1. alpha-lead monoxide, +2.25% shear strain between [100] and [001]: rVV10 electron effective mass 0.31 electron masses
2. Ag3PS4 (Pmn21), -3.6% uniaxial strain along [010]: r2SCAN meta-GGA electron effective mass 0.24 electron masses
3. rhombohedral boron nitride, at 1.5 GPa: r2SCAN meta-GGA electron effective mass 0.48 electron masses
4. BaSr₃Ti₄O₁₂ (Amm2), on the lattice of BaSr3Zr4O12: LAK electron effective mass 0.84 electron masses
5. C4H4N6O5 (P21/c): HISS+SOC electron effective mass 2.01 electron masses
6. CF₃I (Cmce), at 1.5 GPa: HISS electron effective mass 4.76 electron masses
7. LaInSeTe (R3m): WC electron effective mass 0.87 electron masses
8. CsSrCO₃F (P-6m2), -2% biaxial strain in the (11-20) plane: GLLB-SC electron effective mass 0.55 electron masses
9. C₆H₉N₃S₂ (P2₁), +3% biaxial strain in the (001) plane: rVV10 electron effective mass 2.12 electron masses
10. C3H9ClSi (P21/m), +3% biaxial strain in the (100) plane, other dimensions held: HSE06+D3 electron effective mass 0.55 electron masses
11. BaCdAsF (P4/nmm), -1.5% uniaxial strain along [001]: r2SCAN meta-GGA electron effective mass 0.25 electron masses
12. Si₂PN₃ (P2₁): DFT-LDA electron effective mass 0.54 electron masses
13. 1T-platinum(IV) sulfide, +2% biaxial strain in the (10-10) plane: HSE06+D3 electron effective mass 0.33 electron masses